Compound; Symmetry; Case; Theory; Density of states within about 0.4 eV of the Fermi level [states/eV per atom]
Rh4TiMg3; R-3m, No. 166; neutral Rh_Ti center, simulation box of 32 atoms; PBEsol; 0.564